Computed values

r2SCAN gives an In atom (bonded to 5 O; to 6 O without the defect; 3.97 Å from the defect) (the lower in shift of 2 such) at an O vacancy (charge +2; the missing O was bonded to 2 In and 2 Ga; nearest metals Ga at 2.2 Å, In at 2.3 Å, In at 2.5 Å, Ga at 2.8 Å and Zn at 3.3 Å) in a-InGaZnO (In:Ga:Zn = 4:1:1) (remark: not checked against measurements; a learned potential made the glass; includes a lasting rearrangement of the glass; without the cell's charged background, about 0.2 eV higher per unit of positive charge; with the core hole its sign may differ) an initial-state In 1s binding-energy shift (relative to its element's mean in the defect-free film) of -0.01 eV and an initial-state In 1s binding-energy shift (relative to the same atom without the defect) of 0.32 eV. HSE06 on r2SCAN geometries predicts that a Zn atom (bonded to 4 O; 3.76 Å from the defect) at an O vacancy (charge +2; the missing O was bonded to 1 In, 1 Ga and 2 Zn; nearest metals Zn at 2.0 Å, Zn at 2.3 Å, In at 2.6 Å, Ga at 2.6 Å and In at 3.3 Å) in a-InGaZnO (In:Ga:Zn = 3:1:2) (remark: such values missed their lab check; a learned potential made the glass) has a quadrupole coupling C_Q of ⁶⁷Zn of -29.9 MHz. r2SCAN+rVV10//rev-vdW-DF2 predicts that the elementary step CH2CH(CH2)O* + * → CH2CH(CH)O* + H* on Ir(111) (remark: the same calculation in rev-vdW-DF2 missed its lab check) has an activation barrier from the adsorbed reactant of 0.80 eV. transition-state theory on rev-vdW-DF2//r2SCAN+rVV10 (no better than guessing on published processes) predicts that the initial uptake of bis(ethylcyclopentadienyl)ruthenium after the inhibitor N,N-dimethylaniline (100 Pa; a full layer wherever it stays) on pristine Ru(0001) against a methylated amorphous SiO2 model of SiOCH bearing 2.8 Si-CH3 and 1.4 OH groups per nm² (precursor supplied at 10 Pa) (remark: this method missed its lab check on sticking probabilities; first steps on ideal surfaces, not a film's selectivity; one patch of a glass that a learned potential made; the slab may have a lower form; this approach missed its lab check on selectivity; uptake on Ru(0001) is rough; uptake on SiOCH may be too high) has a log10 of the uptake rate on Ru(0001) over that on SiOCH (250 °C) of 5.9 and a log10 of the uptake rate on Ru(0001) over that on SiOCH (350 °C) of 4.2. PBE0-D3(BJ) predicts that the gas-phase reaction LaCp3(OH2) → LaCp3 + H2O (remark: not checked against measurements) has a bond dissociation enthalpy at 298 K of 51.3 kJ/mol and a reaction entropy at 298 K and 1 bar of 115 J/(mol K). PBEsol on r2SCAN+rVV10 geometries gives a ferroelectric o-phase (Pca21) Hf0.5Zr0.5O2 (111) layer between two grounded Ru (0001) contacts (6 cation planes thick, ordered alloy, hcp Ru strained to fit the film, abrupt single-domain model, polarization counted from cubic fluorite, polarized from bottom to top, with one O vacancy in the outermost layer at the bottom interface, one per 45 Å², neutral cell) (remark: not checked against measurements) a vacancy formation energy (relative to O2 at 0 K, uncorrected) of 3.50 eV. a collision-limit estimate on CCSD(T)//PBE0-D3(BJ) predicts that the gas-phase reaction [WOF4]2 → 2 WOF4 (remark: not checked against measurements) has a log10 of an upper bound on the high-pressure rate constant in s⁻¹ (200 °C) of 10.8, a log10 of an upper bound on the high-pressure rate constant in s⁻¹ (300 °C) of 12.1 and a log10 of an upper bound on the high-pressure rate constant in s⁻¹ (400 °C) of 13.1. PBE0-D3(BJ) on r2SCAN+rVV10 geometries predicts that one H2O molecule in a-SiCN:H (21 at.% H, Si46N32C26H28) (bottleneck site of one cell, centred 1.4 Å from the nearest atom of the original gas-free glass, encircled by 4 Si, 3 C and 1 N ring atoms, nearest contact hydrogen to carbon at 1.51 Å) (remark: not checked against measurements; the glass is a bond-switching model; for the intact gas, which may also react with the glass; a lower path may be missing) has a barrier to permeation (highest point of the easiest path through the glass, relative to the free gas) of 5.16 eV and a barrier to diffusion (highest point of the easiest path through the glass, relative to the lowest site) of 5.73 eV. PBEsol gives an anatase TiO2 supercell of 16 formula units with 2 Sc and 1 Mo substituting for Ti (most stable ordering identified (P-4m2), optimized at zero stress, undistorted anatase axes labeled so that a ≤ b) (remark: the same calculation in r2SCAN+rVV10 missed its lab check; the soft mode is very sensitive to the pseudopotentials) a soft-mode frequency along a of 28 cm-1, a soft-mode frequency along b of 28 cm-1, a soft-mode frequency along c of 321 cm-1, a soft-mode share of the ionic permittivity along a of 0.74, a soft-mode share of the ionic permittivity along b of 0.74 and a soft-mode share of the ionic permittivity along c of 0.57. transition-state theory on optB88-vdW//r2SCAN+rVV10 (no better than guessing on published processes) gives the initial uptake of (1-ethyl-1,4-cyclohexadiene)(ethylbenzene)ruthenium after the inhibitor ethanol (100 Pa; a full layer wherever it stays) on bare TiN(100) versus amorphous Si3N4 with 4.3 NH2 and 4.3 NH per nm² (precursor at 10 Pa) (remark: r2SCAN+rVV10 missed its lab check on sticking probabilities; first steps on ideal surfaces, not a film's selectivity; one patch of a glass that a learned potential made; the limits are for a further step that takes 1 s or no time; the slab has a lower form; this approach missed its lab check on selectivity; uptake on Si3N4 is rough; uptake on TiN(100) may be too low) a lower limit of log10 of the uptake rate on TiN(100) over that on Si3N4 (150 °C) of -55.7, a lower limit of log10 of the uptake rate on TiN(100) over that on Si3N4 (250 °C) of -44.8, a lower limit of log10 of the uptake rate on TiN(100) over that on Si3N4 (350 °C) of -37.4, a upper limit of log10 of the uptake rate on TiN(100) over that on Si3N4 (150 °C) of -49.1, a upper limit of log10 of the uptake rate on TiN(100) over that on Si3N4 (250 °C) of -40.9 and a upper limit of log10 of the uptake rate on TiN(100) over that on Si3N4 (350 °C) of -35.2. r2SCAN+rVV10 gives a 5-atom Ru nanocluster on the CH3-capped Si(111) surface, one CH3 per top Si atom (most favorable adsorption geometry found, cluster unreacted with the surface) (remark: this method missed its lab check; may include a change of the surface itself; an atom lies within the surface; includes the cost of raising sunken adatoms to the surface) a binding energy per atom against isolated adatoms (positive if bound) of -1.66 eV and an energy to detach one atom as an isolated adatom of -0.39 eV. r2SCAN predicts that an O atom (bonded to 2 In and 1 Ga; 1.73 Å from the defect) at interstitial H (charge +1; as a hydroxyl; nearest metals In at 2.7 Å, Ga at 2.7 Å, In at 2.7 Å, Ga at 2.8 Å and In at 2.9 Å) in amorphous ternary oxide containing indium and gallium in a mole ratio of 1 to 1 (remark: not checked against measurements; a learned potential made the glass; includes a lasting rearrangement of the glass; without the cell's charged background, about 0.2 eV higher per unit of positive charge; with the core hole its sign may differ) has an initial-state O 1s binding-energy shift (relative to its element's mean in the defect-free film) of -0.01 eV and an initial-state O 1s binding-energy shift (relative to the same atom without the defect) of 0.28 eV. r2SCAN predicts that an In atom (neighbours O at 1.97, 2.09, 2.10, 2.23 and 2.33 Å; nearest metal In at 3.13 Å; 2.97 Å from the defect) at interstitial H (charge 0; as H on metal; nearest metals Zn at 1.8 Å, In at 2.4 Å, Ga at 2.7 Å, In at 3.0 Å and Ga at 3.1 Å) in a-InGaZnO (In:Ga:Zn = 10:1:1) (remark: a learned potential made the glass; this form is never the stable one in HSE06) has a net s spin on the atom (in its PAW sphere) of -0.001 electrons, a net p spin on the atom (in its PAW sphere) of -0.002 electrons and a net d spin on the atom (in its PAW sphere) of 0.000 electrons. optB88-vdW//r2SCAN+rVV10 gives the reaction RuCp2 → C10H9Ru* + H* (by C-H scission; RuCp2 = bis(cyclopentadienyl)ruthenium) at a full inhibitor layer of acetic acid (bound by AcOH → C2H3O2* + ½ H2; 7.6 per nm²) on clean (0001) facet of Ru (cell footprint 1.57 nm²) (remark: not checked against measurements; from a constrained structure, not a true saddle; the inhibitors move aside, over an unknown barrier) a transition-state energy (relative to the separated reactants) of 6.19 eV, an activation barrier (from the adsorbed state) of 6.65 eV and a shift of the transition-state energy by the inhibitor (inhibited less uninhibited surface, each at its best site) of 7.75 eV. r2SCAN predicts that an O atom (bonded to 1 In and 2 Ga; 3.04 Å from the defect) at interstitial H (charge -1; as H on metal; nearest metals In at 1.8 Å, In at 1.9 Å, Zn at 2.6 Å, Ga at 2.8 Å and In at 3.4 Å) in amorphous InGaZnO4 of low density (5.24 g/cm³) (remark: such values missed their lab check; a learned potential made the glass; usually not the lowest form at this charge; includes a lasting rearrangement of the glass) has a quadrupole coupling C_Q of ¹⁷O of 4.75 MHz and a field-gradient asymmetry η of 0.39. scalar-relativistic r2SCAN gives an isolated system of one neutral zinc atom and one neutral hafnium atom (spin-polarized (unrestricted), lowest state found) a net number of unpaired spins (0.4 Å apart) of 2, a net number of unpaired spins (0.45 Å apart) of 2, a net number of unpaired spins (0.5 Å apart) of 2, a net number of unpaired spins (0.6 Å apart) of 4, a net number of unpaired spins (0.7 Å apart) of 4 and a net number of unpaired spins (0.8 Å apart) of 4. rev-vdW-DF2//r2SCAN+rVV10 gives the reaction P (adatom) + Si (top layer) → P (top layer) + Si (adatom) (an adatom's exchange into the top layer) on clean Si0.5Ge0.5(001)-2×1, strained to the lattice of Si (−2.0%) (2.36 nm² cell) (remark: not checked against measurements; one random arrangement of the alloy) a reaction energy of -0.01 eV and a reaction energy (to the product, at the best site found) of -0.14 eV. r2SCAN gives Si on Co's site paired with one Co vacancy in CoSi (space group P213) (remark: this method missed its lab check on diffusion in compounds) an effective formation energy (stoichiometric crystal at 300 °C) of 4.89 eV. ωB97M-V//ωB97X-D3(BJ) gives the gas-phase ligand exchange Pt(MeCp)(CH3)3 + SiH2Cl2 → Pt(MeCp)(CH3)2Cl + SiH2ClCH3 (remark: not checked against measurements) a reaction enthalpy at 298 K of 12.7 kJ/mol, a Gibbs energy of reaction at 100 °C and 1 bar of 13.1 kJ/mol, a Gibbs energy of reaction at 200 °C and 1 bar of 12.8 kJ/mol, a Gibbs energy of reaction at 300 °C and 1 bar of 12.4 kJ/mol and a Gibbs energy of reaction at 400 °C and 1 bar of 11.9 kJ/mol. r2SCAN+rVV10 predicts that Zn-substituted polar orthorhombic Hf0.5Zr0.5O2 with Zn on 6.25% of cation sites and 3.12% of the O sites vacant to compensate it (no applied stress, one quasirandom Hf15Zr15Zn2O62 supercell, single-domain homogeneous reversal by way of the T phase (P4_2/nmc)) has a mean travel of the anions relative to the cations of 0.497 Å and an effective charge of an anion over its travel of -1.97 e. ωB97X-D3(BJ) gives gaseous iPr-amd⁺ (singlet, rearranged, cation of: the neutral radical of the N,N'-diisopropylacetamidinato ligand) a zero-point energy of 6.687 eV. DD-RSH-CAM gives a Si_i center in c-boron nitride (remark: the guest may have taken a host atom's site) a distance from the Si atom to its nearest neighbour, N (charge +2) of 1.68 Å and a distance from the Si atom to its nearest neighbour, N (charge 0) of 1.72 Å. B2GP-PLYP-D3(BJ)//ωB97X-D3(BJ) gives the gas-phase dissociative electron attachment e⁻ + InHMe → InMe⁻ + H (remark: not checked against measurements) a thermochemical threshold energy at 0 K of 1.14 eV. r2SCAN gives an O atom (bonded to 2 In and 1 Ga; 2.53 Å from the defect) at interstitial H (charge -1; as H on metal; nearest metals Ga at 1.5 Å, Ga at 2.6 Å, Ga at 2.9 Å, In at 2.9 Å and In at 3.3 Å) in amorphous ternary oxide containing indium and gallium in a mole ratio of 2 to 1 (remark: such values missed their lab check; a learned potential made the glass; usually not the lowest form at this charge; includes a lasting rearrangement of the glass) a quadrupole coupling C_Q of ¹⁷O of 5.84 MHz and a field-gradient asymmetry η of 0.34.